Computed values

compound, system, theory, Ir-C distance in the transition state (breaking bond) [Å], magnitude of the transition state's imaginary frequency (rigid slab) [cm-1], net Bader charge on the adsorbate in the transition state [e], zero-point correction to the forward barrier [eV]
reaction Ir(CH2CHCHCH2)(Cp)* → Ir(Cp)* + CH2CHCHCH2* on Ir(211) precovered with 5.5 H per nm², surface cell area 1.82 nm², rev-vdW-DF2, 2.48, 99, 0.27, -0.03